Computed values

Task: estimate the r2SCAN result for ScZr$_{7}$ (space group Immm).
Answer: computed band gap 0.00 eV